{"formula": "(11-2) monoclinic Ag8NbP7N16 surface", "sg": "C2", "xc": "r²SCAN", "remark": "may be polar", "surface formation energy [J/m2]": 1.45}
{"formula": "rhombohedral Bi3InTe6", "sg": "R3m", "xc": "HSE06", "theoretical Eg (direct) [eV]": 0.96}